Simulation summary

RPA@r²SCAN gives yttrium orthovanadate (YVO4) (space group P4/nbm) a total-energy difference E − E_I41/amd of 65.04 meV atom⁻¹.